Compound	Method	Remark	Result
In(101) on MgSiN2(100) (β-NaFeO2 structure)	r2SCAN+rVV10 with HSE06 band edges	-	electron barrier 3.03 eV
AuZr on an a-Al2O3 substrate	r²SCAN	a learned potential made the glass	work function of the parted electrode 3.663 eV; unrelaxed work of separation 2.008 J/m²